Computed values

- excess carbon atom in a-Ru70Ta30, mean over configurations, highest saddle point along the easiest infinite (percolating) pathway: r2SCAN meta-GGA (remark: a learned potential made the glass) C–host nearest-neighbor distance 1.96 Å, coordination number of C 5.3
- excess carbon atom in a-Ta50C25N25, ground-state site, average across supercells: r2SCAN meta-GGA (remark: a most stable site has a host atom moved to another place, and a lower one may have been missed; a learned potential made the glass) C–host nearest-neighbor distance 1.91 Å, coordination number of C 6